Simulation summary

GaAs [F$\bar{4}$3m, #216], Sn_Ga at the Ga core of the Frank partial bounding an intrinsic stacking fault, 1/3⟨111⟩ partial dislocation, line along ⟨110⟩, fault in the (111) plane, core configuration of lowest energy found, periodic images of the defect 16.0 Å apart along the line by dielectric-dependent r2SCAN hybrid on r2SCAN geometries (remark: the same calculation in r2SCAN missed its lab check in Si; includes the potential of a charged line, which depends on the cell) → binding energy to the dislocation (positive if they attract, charge +1) 0.41 eV
GaP [F$\bar{4}$3m, #216], Zn interstitial at the P-core 30° Shockley partial dislocation, Burgers vector 1/6⟨112⟩, line along ⟨110⟩, glide plane (111), core structure: glide set, with its core atoms paired along the line, one defect per 15.4 Å of line by r2SCAN (remark: this method missed its lab check in Si) → binding energy to the dislocation (positive if they attract, Fermi level at mid-gap, charge 0 at the core and +2 in the bulk) 2.75 eV, binding energy to the dislocation (positive if they attract, charge 0) 2.81 eV
SiC [F$\bar{4}$3m, #216], Mg_Si at the Si core of the 90° Shockley partial dislocation, Burgers vector 1/6⟨112⟩, line along ⟨110⟩, glide plane (111), core structure: glide set, with the double-period reconstruction, one defect per 12.3 Å of line by r2SCAN (remark: this method missed its lab check in Si) → binding energy to the dislocation (positive if they attract, Fermi level 0.52 eV above the valence band) 3.01 eV, binding energy to the dislocation (positive if they attract, Fermi level 1.72 eV above the valence band) 1.27 eV
InP [F-43m], interstitial Cu at the P core of the 90° Shockley partial, Burgers vector 1/6⟨112⟩, line along ⟨110⟩, glide plane (111), core structure: glide set, with the double-period reconstruction, one defect per 16.7 Å of line by r2SCAN (remark: this method missed its lab check in Si; includes the potential of a charged line, which depends on the cell) → binding energy to the dislocation (positive if they attract, Fermi level 0.49 eV above the valence band) 0.45 eV, binding energy to the dislocation (positive if they attract, Fermi level 1.03 eV above the valence band) 1.62 eV